Task: estimate the RPBE//r2SCAN+rVV10 result for the removal of one surface atom as W(g) on initially bare W(110), after adsorbing 10.6 S per nm² (0.85 nm² cell) (remark: not checked against measurements; an upper bound).
Answer: energy required for removal at the least strongly held site found, any ligands being taken from the surface 8.06 eV

Task: estimate the rev-vdW-DF2//r2SCAN+rVV10 result for the removal of one surface atom as GeH4(g) on Ge(111), each top Ge atom capped by one H, after adsorption of 3.2 H nm⁻² (1.25 nm² cell) (remark: not checked against measurements; a rebuilt layer, which a real surface needn't reach; an upper bound).
Answer: energy required for removal at the least strongly held site found, any ligands being taken from the surface 1.11 eV

Task: estimate the HSE06//r2SCAN+rVV10 result for the removal of one surface atom as CBr4(g) on 4H-SiC(000-1), with one H on each top C atom, after replacing 12.2 H per nm² by Br (0.98 nm² cell) (remark: not checked against measurements; a rebuilt layer, which a real surface needn't reach; an upper bound; on the hexagonally stacked one of this polytype's two terraces).
Answer: energy required for removal at the least strongly held site found, any ligands being taken from the surface 3.28 eV

Task: estimate the rev-vdW-DF2//r2SCAN+rVV10 result for the removal of one surface atom as RhBr3(g) on initially unpassivated rhodium (100) surface with bromine adsorbed to an areal density of 7.0 atoms/nm² (1.15 nm² cell) (remark: not checked against measurements; an upper bound; its electronic state is in doubt; r2SCAN+rVV10's magnetism here may be an artefact).
Answer: energy required for removal at the least strongly held site found, any ligands being taken from the surface 6.53 eV

Task: estimate the HSE06//r2SCAN+rVV10 result for the removal of one surface atom as SiCl2(g) on Si(111) surface with every top-layer Si capped by one OH, after 5.2 OH per nm² are exchanged for Cl (1.15 nm² cell) (remark: not checked against measurements; an upper bound).
Answer: energy required for removal at the least strongly held site found, any ligands being taken from the surface 5.61 eV

Q: What does r2SCAN+rVV10 give for the removal of one surface atom as H2O(g) on aminated monoclinic HfO2(001), with 3.8 bridging NH2 and 3.8 bridging OH per nm², after adsorbing 7.6 HF per nm² (1.05 nm² cell) (remark: not checked against measurements; a rebuilt layer, which a real surface needn't reach; an upper bound; the starting surface has a lower form)?
A: The energy required for removal at the least strongly held site found, any ligands being taken from the surface is 2.10 eV.

Task: estimate the RPBE//r2SCAN+rVV10 result for the removal of one surface atom as CuBr(g) on HBr-covered Cu2O(111) (2.4 HBr/nm², initially bare) (1.24 nm² cell) (remark: not checked against measurements; a rebuilt layer, which a real surface needn't reach; an upper bound; its electronic state is in doubt).
Answer: energy required for removal at the least strongly held site found, any ligands being taken from the surface 1.65 eV

Task: estimate the RPBE//r2SCAN+rVV10 result for the removal of one surface atom as ZrO2(g) on initially bare ZrN(100), after replacing 1.2 N per nm² by 2 O each (0.84 nm² cell) (remark: not checked against measurements; an upper bound).
Answer: energy required for removal at the least strongly held site found, any ligands being taken from the surface 6.91 eV

Task: estimate the HSE06//r2SCAN+rVV10 result for the removal of one surface atom as LaBr3(g) on hexagonal La2O3(0001), originally bare, with an adsorbed HBr density of 5.8 nm⁻² (1.20 nm² cell) (remark: not checked against measurements; a rebuilt layer, which a real surface needn't reach; an upper bound).
Answer: energy required for removal at the least strongly held site found, any ligands being taken from the surface 4.32 eV

Q: What does r2SCAN+rVV10 give for the removal of one surface atom as GaBr3(g) on GaN(10-10) passivated by one OH on each outermost Ga and one H on each outermost N, after replacing 6.1 OH per nm² by Br (0.99 nm² cell) (remark: not checked against measurements; an upper bound)?
A: The energy required for removal at the least strongly held site found, any ligands being taken from the surface is 4.97 eV.

Task: estimate the rev-vdW-DF2//r2SCAN+rVV10 result for the removal of one surface atom as CCl4(g) on diamond(100)-(2×1), with one H on each dimer atom, after replacing 11.9 H per nm² by Cl (1.01 nm² cell) (remark: not checked against measurements; an upper bound).
Answer: energy required for removal at the least strongly held site found, any ligands being taken from the surface 3.57 eV

Q: What does rev-vdW-DF2//r2SCAN+rVV10 give for the removal of one surface atom as ZrBr4(g) on hydroxylated monoclinic ZrO2(001), with 7.5 bridging OH per nm², after replacing 7.5 OH per nm² by Br (1.07 nm² cell) (remark: not checked against measurements; an upper bound)?
A: The energy required for removal at the least strongly held site found, any ligands being taken from the surface is 3.58 eV.

Task: estimate the rev-vdW-DF2//r2SCAN+rVV10 result for the removal of one surface atom as AlF3(g) on initially clean α-Al2O3(1-102) surface after adsorption of 6.6 HF molecules per nm² (1.22 nm² cell) (remark: not checked against measurements; an upper bound).
Answer: energy required for removal at the least strongly held site found, any ligands being taken from the surface 4.53 eV

Q: What does r2SCAN+rVV10 give for the removal of one surface atom as H2O(g) on hydroxylated MgO(111) surface (13.1 bridging OH per nm²) after adsorption of 6.6 HCl per nm² (0.92 nm² cell) (remark: not checked against measurements; a rebuilt layer, which a real surface needn't reach; an upper bound)?
A: The energy required for removal at the least strongly held site found, any ligands being taken from the surface is 1.48 eV.

Task: estimate the rev-vdW-DF2//r2SCAN+rVV10 result for the removal of one surface atom as GaBr3(g) on initially bare amorphous InGaZnO4 surface at an adsorbed HBr coverage of 7.7 nm⁻² (1.16 nm² cell) (remark: not checked against measurements; a rebuilt layer, which a real surface needn't reach; an upper bound; one patch of a glass that a learned potential made).
Answer: energy required for removal at the least strongly held site found, any ligands being taken from the surface 4.10 eV

Task: estimate the RPBE//r2SCAN+rVV10 result for the removal of one surface atom as TiBr(g) on rearranged bare C54-TiSi2(001) carrying 5.1 adsorbed Br per nm² (1.57 nm² cell) (remark: not checked against measurements; a rebuilt layer, which a real surface needn't reach; an upper bound).
Answer: energy required for removal at the least strongly held site found, any ligands being taken from the surface 5.26 eV

Task: estimate the r2SCAN+rVV10 result for the removal of one surface atom as TiF4(g) on initially bare anatase TiO2(001), after replacing 7.0 O per nm² by 2 F each (1.28 nm² cell) (remark: not checked against measurements; an upper bound; the starting surface has a lower form).
Answer: energy required for removal at the least strongly held site found, any ligands being taken from the surface 4.03 eV

Q: What does RPBE//r2SCAN+rVV10 give for the removal of one surface atom as NbH(g) on initially bare NbN(100), after adsorbing 2.6 H per nm² (0.78 nm² cell) (remark: not checked against measurements; an upper bound)?
A: The energy required for removal at the least strongly held site found, any ligands being taken from the surface is 7.25 eV.

Task: estimate the HSE06//r2SCAN+rVV10 result for the removal of one surface atom as H2O(g) on HBr/SiO2(0001) (α-quartz, 7.0 molecules nm⁻² adsorbed on the clean siloxane-bridged surface) (1.44 nm² cell) (remark: not checked against measurements; a rebuilt layer, which a real surface needn't reach; an upper bound).
Answer: energy required for removal at the least strongly held site found, any ligands being taken from the surface 0.71 eV

Task: estimate the HSE06//r2SCAN+rVV10 result for the removal of one surface atom as SrF2(g) on HF-covered tetragonal SrTiO3(001), TiO2-terminated, at 2.5 HF per nm², starting from the bare surface (1.21 nm² cell) (remark: not checked against measurements; a rebuilt layer, which a real surface needn't reach; an upper bound).
Answer: energy required for removal at the least strongly held site found, any ligands being taken from the surface 4.14 eV

Task: estimate the rev-vdW-DF2//r2SCAN+rVV10 result for the removal of one surface atom as InI3(g) on initially bare InP(110), after adsorbing 8.2 I per nm² (1.47 nm² cell) (remark: not checked against measurements; a rebuilt layer, which a real surface needn't reach; an upper bound).
Answer: energy required for removal at the least strongly held site found, any ligands being taken from the surface 0.78 eV

Q: What does r2SCAN+rVV10 give for the removal of one surface atom as AuF4(g) on initially unpassivated gold (100) surface with fluorine adsorbed to an areal density of 17.8 atoms/nm² (1.34 nm² cell) (remark: not checked against measurements; a rebuilt layer, which a real surface needn't reach; an upper bound)?
A: The energy required for removal at the least strongly held site found, any ligands being taken from the surface is 2.51 eV.

Q: What does RPBE//r2SCAN+rVV10 give for the removal of one surface atom as SiBr4(g) on rearranged bare (0001) surface of β-Si3N4 after bromine replaces 4.0 nitrogen atoms per square nanometer in a ratio of 3 Br to one N (1.50 nm² cell) (remark: not checked against measurements; a rebuilt layer, which a real surface needn't reach; an upper bound)?
A: The energy required for removal at the least strongly held site found, any ligands being taken from the surface is -0.90 eV.

Q: What does HSE06//r2SCAN+rVV10 give for the removal of one surface atom as H2O(g) on initially clean α-MoO3(010) surface after adsorption of 10.8 HCl molecules per nm² (1.29 nm² cell) (remark: not checked against measurements; a rebuilt layer, which a real surface needn't reach; an upper bound; the slab may be too thin)?
A: The energy required for removal at the least strongly held site found, any ligands being taken from the surface is 0.40 eV.